Calculations on AlBr3(ads) on Al3Ta(110) with Al termination with rev-vdW-DF2 yield a minimum adsorbate–surface Al–Ta distance of 2.69 Å, a shortest bond between an Al atom of the adsorbate and an Al atom of the surface of 2.88 Å, a minimum adsorbate–surface Br–Al distance of 2.59 Å and a maximum Al–Br bond distance in the adsorbate of 2.50 Å.